Calculated properties

Formula, System, Method, Remark, Result
one Kr atom on free-standing graphene with a ten-atom hole (two fused rings) whose 8 rim atoms each carry one H, permeation TS, r2SCAN+rVV10, -, widening of the opening (mean in-plane move of the nearest H atoms away from the guest) 0.14 Å
"one Xe atom on free-standing graphene with a six-carbon vacancy (one hexagon) functionalized with 6 H atoms, one per rim carbon", permeation TS, r2SCAN+rVV10, -, widening of the opening (mean in-plane move of the nearest atoms away from the guest) 0.22 Å
single O2 molecule on an intact free-standing monolayer of InSe, permeation TS, r2SCAN+rVV10, "the gas bonds to the opening on its way, and may stay there; the molecule can also react with the sheet", widening of the opening (mean in-plane move of the nearest In atoms away from the guest) 0.04 Å; widening of the opening (mean in-plane move of the nearest Se atoms away from the guest) 0.38 Å; largest displacement of an atom of the sheet 0.40 Å; deformation energy of the sheet 0.93 eV; net spin moment 2 μB